DFT results

Ga1 In1 O4 Zn1 (space group P2/m), Al_Ga-O_i, Ga and Zn ordered in rows, charge +1, spin 1/2, about Cs symmetry, nucleus: Ga with 5 O at 1.89 to 2.06 Å, 4.28 Å from the atom with the most spin; HSE06; quadrupole coupling eQVzz/h of ⁶⁹Ga 14.2 MHz; field-gradient asymmetry η 0.05; net spin on the atom (in its Voronoi cell) 0.000 electrons
β-Ga2O3, point defect W_Ga, charge +2, spin 1/2, on the Ga site with 6 O at a mean 2.00 Å, about Cs symmetry, nucleus: Ga with 4 O at 1.81 to 1.93 Å, 3.4 Å from the atom with the most spin; HSE06; quadrupole coupling eQVzz/h of ⁶⁹Ga 33.2 MHz; field-gradient asymmetry η 0.08; net spin on the atom (in its Voronoi cell) 0.000 electrons